r2SCAN+rVV10 predicts that Cd2GaAsS2 (space group P3m1) has an average volume per atom of 24.1 Å^3/atom.